We ran r2SCAN+rVV10 on an isolated slab of 6 cation layers cleaved from bulk rutile TiO₂ (P42/mnm) along the (101) plane (2×1 slab, coverage of 7 H₂O per 50 Å² on each face) (remark: not checked against measurements) and found that its surface stress along the cell's 9.17 Å edge (positive if tensile) is -0.49 N/m, its surface stress perpendicular to the cell's 9.17 Å edge (positive if tensile) is -0.62 N/m and its magnitude of the shear surface stress along the cell's 9.17 Å edge is 0.22 N/m.